formula & case & functional & remark & E_TS relative to the separated reactants [eV] & barrier height measured from the adsorbed state [eV] & shift of the transition-state energy by the inhibitor, inhibited less uninhibited surface, each at its best site [eV] \\
\hline
SiOCH, modeled as methylated amorphous SiO2 with 2.8 Si-CH3 and 1.4 OH per nm² & reaction Ru(tmm)(CO)3 → Ru(tmm)(CO)2* + CO (Ru(tmm)(CO)3 = tricarbonyl(trimethylenemethane)ruthenium) at a full inhibitor layer of HCOOH (bound by HCOOH + OH* → CHO2* + H2O; 1.4 per nm²), 1.45 nm² cell & ωB97M-V//r2SCAN+rVV10 & not checked against measurements; an unconfirmed saddle; one patch of a glass that a learned potential made; the slab may have a lower form & 1.06 & 1.63 & -0.05 \\
β-Si3N4(0001) slab carrying 6.0 OH and 6.0 NH surface groups per nm² & reaction O-H* + Hf(NMe2)4 → O-Hf(NMe2)3* + HNMe2 (Hf(NMe2)4 = tetrakis(dimethylamido)hafnium) at a full inhibitor layer of (dimethylamino)trimethylsilane (bound by SiMe3(NMe2) + H* → SiC3H9* + C2H7N; 2.0 per nm²), 1.50 nm² cell & HSE06-D3(BJ)//r2SCAN+rVV10 & not checked against measurements; from a constrained structure, not a true saddle; the slab has a lower form & 0.75 & 1.34 & 1.75 \\